First-principles data

## orthorhombic RuB$_{2}$
PBEsol results
formation energy: -0.32 eV/atom